First-principles data

| Formula | Space group | Case | Method | Remark | Result | measured |
|---|---|---|---|---|---|---|
| As$_{2}$SSe$_{2}$ | R-3m | isolated sheet, 3 ML | HSE06+D3 | - | cleavage energy E$_{cl}$ 0.26 J/m2 | - |
| Hf$_{3}$CuGa$_{3}$ | C2/m | - | hybrid DFT (HSE06) | - | enthalpy of formation -0.51 eV/atom | - |
| ordered Mg$_{0.5}$Hg$_{0.5}$S | Pmc2$_{1}$ | (0 1 0) face, 7.0 Å slab | vdW-DF | doubtful: it includes the strain energy of another functional's geometry | γ$_{surf}$ 0.37 J/m2 | - |
| fcc Au | - | (11-20) face, 10.3 Å slab | TM | doubtful: it includes the strain energy of another functional's geometry | γ$_{surf}$ 1.47 J/m2 | Au (fcc, Fm-3m): mean surface energy = 1.4 J/m² |
| Mn$_{4}$SnO$_{8}$ | C2/m | neutral $\mathrm{V_{O}}$ center (site 3 of 3), cell size N$_{atoms}$ = 26 | OFR2 | not the ground state | total spin moment m$_{s}$ of the cell 32 μ_B; largest local magnetic moment (spin contribution) 4.132 μ_B | - |
| Sc$_{3}$Sb$_{2}$S | P-3m1 | - | DFT (PBEsol) | - | average volume per atom 21.8 A^3/atom | - |
| In3Ga4AlN8 | R3m | - | BEEF-vdW | - | calculated maximum gap around the Fermi energy 0.356 eV; calculated E$_{gap}$ (HOMO-LUMO) 0.356 eV | - |
| Y$_{2}$Sb | P4/nmm | (1 0 0) face, 6.6 Å slab | DFT (PBEsol) | - | vacuum work function 3.24 eV | - |
| Fe$_{5}$Pt$_{2}$PdNi$_{2}$ | Pmmm | - | EAM (force field) | - | average volume per atom 12.2 A^3/atom | - |
| ordered Hf$_{0.8}$Zr$_{0.2}$S$_{2}$ | P-3m1 | neutral $\mathrm{Zr_{i}}$ center, relative to the pure elements, supercell of 60 atoms | rVV10 | - | energy of formation -1.32 eV | - |
| Pd$_{3}$NiSe$_{6}$ | R3 | neutral $\mathrm{V_{Pd}}$ center (site 1 of 3), relative to the pure elements, supercell of 30 atoms | DFT (r2SCAN) | - | energy of formation 1.43 eV | - |
| BaLaAgS$_{3}$ | P2$_{1}$/m | (0 1 0) face, 4.2 Å slab | HISS+SOC | - | calculated lowest direct bandgap 3.494 eV | - |
| Pb$_{4}$SnSTe$_{4}$ | Cm | (0 1 0) face, 4.6 Å slab | HSE03 | - | calculated lowest direct bandgap 1.491 eV | - |
| Ba$_{2}$ScAgO$_{4}$ | P4/mmm | $\mathrm{Ca_{Sc}}$ center, sublattice concentration 1/4 | r2SCAN-L | doubtful: it includes the strain energy of another functional's geometry | substitutional energy 4.38 eV | - |
| MgAu$_{6}$Zn$_{5}$ | Immm | (0 0 1) face, 13.1 Å slab | HISS | doubtful: it includes the strain energy of another functional's geometry | γ$_{surf}$ 0.96 J/m2 | - |
| BaSrPtO$_{3}$ | C2/m | $\mathrm{P_{O}}$ center (site 2 of 3), sublattice concentration 1/18 | DFT (PBEsol) | - | substitutional energy 4.63 eV | - |
| Sc2CoSi2 | P4/mbm | (100) surface, 12.2 Å film | hybrid DFT (HSE06) | - | calculated VBM–CBM gap 0.00 eV | - |
| Li$_{2}$TiN$_{2}$ | P-3m1 | (11-20) face, 6.1 Å slab | hybrid DFT (HSE06) | - | calculated lowest direct bandgap 2.745 eV | - |
| KAt | Fm-3m | (1 1 0) face, 12.7 Å slab | hybrid DFT (HSE06) | - | calculated lowest direct bandgap 3.581 eV | - |
| Nb$_{2}$TiMoC$_{4}$ | I-4m2 | (1 0 0) face, 4.4 Å slab | HISS | doubtful: it includes the strain energy of another functional's geometry | γ$_{surf}$ 1.67 J/m2 | - |
| LaCo$_{4}$Al | P-6m2 | $\mathrm{Sr_{La}}$ center, sublattice concentration 1/6 | HISS | - | average DOS within approximately ±0.4 eV of the Fermi level 0.387 states/eV per atom; spin polarisation near the Fermi level -12.26 %; total spin moment m$_{s}$ of the cell 40.7 μ_B; largest local magnetic moment (spin contribution) 1.956 μ_B | - |
| Mo$_{3}$Co | Pm-3n | - | GAM | - | average DOS within approximately ±0.4 eV of the Fermi level 1.004 states/eV per atom; spin polarisation near the Fermi level -19.01 %; largest local magnetic moment (spin contribution) 1.612 μ_B | - |
| Pb$_{3}$SnSSe$_{3}$ | Amm2 | neutral $\mathrm{V_{Se}}$ center (next to 4 Pb and 2 Sn), relative to the pure elements, supercell of 32 atoms | SCAN+rVV10 | doubtful: it includes the strain energy of another functional's geometry | energy of formation 2.21 eV | - |
| Co$_{2}$Al$_{3}$ | I4/mmm | $\mathrm{Cu_{Co}}$ center, sublattice concentration 1/10 | PBEsol+DMFT | - | largest persistent d-electron local moment in the paramagnet 0.349 μ_B; largest unscreened (instantaneous) d-shell local moment 1.349 μ_B | - |